DFT results

Within r2SCAN+rVV10, the band of the O-H stretch of weakly hydrogen-bonded OH bonded to In and Si (one mode per cell) at the reacting site before the step In-O-H* + HfCl4 → In-O-HfCl3* + HCl (earlier: InMe3 binds at O-H and loses Me as CH4, then H2O replaces the grafted group's Me with OH, releasing CH4 (twice)) on α-cristobalite SiO2(101) with 4.9 single silanols per nm² (1.6 nm² cell) (remark: not checked against measurements) is found to have an infrared band strength per cell for out-of-plane polarisation of 1.2 km/mol.
Within BEEF-vdW on rev-vdW-DF2 geometries, an ordered monolayer of the silanetriol C8H20O3Si (O-H* + R-Si(OH)3 → O-Si(OH)2R* + H2O, R = octyl) on hydroxylated monoclinic ZrO2(-111), with 4.5 bridging OH per nm² (remark: not checked against measurements; the silanes aren't cross-linked; a small difference, which magnifies errors; at one density or more, includes a rearrangement of the surface; at one density or more, protons moved, so the layer isn't quite the equation's product) is found to have a differential reaction energy per molecule from 2.25 to 4.51 molecules/nm² (negative = favorable) of -0.5 eV.
Within ωB97X-D3(BJ), the ligand redistribution MoHF5(g) + AlH3(g) → MoH2F4(g) + AlH2F(g) is found to have a r_Al–F (new bond in product 2) of 1.66 Å, a Mayer bond order between the newly bonded Al and F atoms in the second product of 1.08 and a partial atomic charge of aluminum in the second product (Hirshfeld method) of 0.61 e.
Within r2SCAN+rVV10, the reaction SiCl2(g) + H* → SiHCl2* (insertion in a surface bond) at a surface Ge atom on hydrogen-covered germanium (111) surface (1.25 nm² cell) (remark: not checked against measurements) is found to have a reactant adsorption energy (negative if bound) of -0.52 eV and an overall reaction energy, from the separated reactants to the product of -2.11 eV.
Within PBEsol on HSE06 geometries, the As(Ga)–B(Ga) center in ZB gallium(III) arsenide (charge +1, spin 1/2, about Cs symmetry, nucleus: As with 1 B at 2.14 Å and 3 Ga at 2.49 Å, 3.43 Å from the atom with the most spin) (remark: the isotropic part lacks core polarization; in a test radical the isotropic part was over 25% off the all-electron value) is found to have a Fermi contact hyperfine constant of ⁷⁵As of 84.4 MHz and a b(⁷⁵As) (anisotropic hf term, A∥ = a + 2b) of 4.83 MHz.
Within PBEsol ΔSCF on r2SCAN+rVV10 geometries, a C atom (bonded to 3 H and N; C-N 1.45 Å; one of 2 alike) of intact adsorbed Hf(NEtMe)4 on fluorinated m-HfO2(-111) slab with 18.3 F atoms per nm² of surface (coverage 0.76 per nm²) (remark: its lab check passed, but had no case like this; the surface is metastable, as it has a lower form; a bond of the surface opens) is found to have a binding energy E_b of the carbon 1s level with respect to the vacuum level of the surface without adsorbates (calibrated to one measured line) of 291.88 eV.
An ordered monolayer of the alkyne C14H26 (R-C≡CH → RCC* + ½ H2, R = dodecyl) on pristine (111) facet of Rh (4.02 molecules per nm², 1 per cell) was studied in BEEF-vdW on rev-vdW-DF2 geometries (remark: this kind of calculation missed its lab check; such changes were mostly too negative), where its overlayer-induced change in work function ΔW equals -1.34 eV.
Within PBE0-D3(BJ)//ωB97X-D3(BJ), the reactant-side complex (gas-phase silylation, CuI + SiH2Cl2 → Cu(SiHCl2) + HI) (singlet) (remark: not checked against measurements) is found to have an enthalpy at 298 K with respect to the infinitely separated reactants of -78.0 kJ mol⁻¹.
The band of the O-H stretch of hydrogen-bonded OH bonded to Si (3 modes per cell) at the reacting site before the step O-H* + HfCl4 → O-HfCl3* + HCl on OH/NH-terminated β-Si3N4(0001) (6.0 OH nm⁻², 6.0 NH nm⁻²) (1.5 nm² cell) was studied in HSE06-D3(BJ) (remark: such values missed their lab check in r2SCAN+rVV10), where its ω_harm (intensity-weighted mean) equals 3671 cm-1.
Within PBEsol on HSE06 geometries, Rh(In) in bixbyite indium(III) oxide (charge +1, spin 1/2, on the In site with 6 O at a mean 2.18 Å, about Ci symmetry, nucleus: Rh with 6 O at 1.99 to 2.05 Å, part of the defect and with the most spin) (remark: transition-metal guests' couplings missed their lab check; the orbital term is left out, and may be large) is found to have an isotropic ¹⁰³Rh hyperfine coupling a of 21.8 MHz and an anisotropic ¹⁰³Rh hyperfine constant b (A∥ = a + 2b) of 20.5 MHz.
Within TASK on r2SCAN geometries, AlSb (space group F-43m) doped with Si to 1.1×10²¹ cm⁻³ (6.25% substitution of Sb) (periodic array of neutral dopants, at the undoped r2SCAN+rVV10 lattice, no spin-orbit coupling) (remark: the same calculation in HSE06 missed its lab check) is found to have a calculated energy gap change due to doping, between the band edges of host character of -0.061 eV.
the Ta(CH2)(CH3)2Cl2 + NH3 abstraction channel of the gas-phase Ta(CH3)3Cl2 + NH2 reaction was studied in ωB97M-V//ωB97X-D3(BJ), where its transmission coefficient κ (Eckart tunneling, highest TS, 100 °C) equals 2.3, its transmission coefficient κ (Eckart tunneling, highest TS, 200 °C) equals 1.7, its transmission coefficient κ (Eckart tunneling, highest TS, 300 °C) equals 1.4 and its transmission coefficient κ (Eckart tunneling, highest TS, 400 °C) equals 1.3.